With r2SCAN with HSE06 band edges, we obtain for the point defect B_Si in titanite-type AlCaSiO₄F (remark: further charges may be stable) a zero-phonon line energy E_ZPL for capture of an electron by the defect with charge 0 of 5.55 eV, a lattice relaxation energy for electron capture by the 0 charge state of 1.48 eV, an average phonon energy for electron capture in charge state 0 of 78 meV, a Huang–Rhys factor S (lower bound, electron capture, q = 0) of 19.0, a classical barrier for electron capture by multiphonon emission at a center of charge 0 of 2.80 eV and a photoluminescence peak energy for radiative recombination of a conduction-band electron with the defect in charge state 0 of 4.07 eV.